- Ti2Sn [P-62m, no. 189]: DFT-PBEsol E_f -0.25 eV/atom
- Y2PtTe [R-3m, no. 166]: r2SCAN+SOC E_f -1.44 eV/atom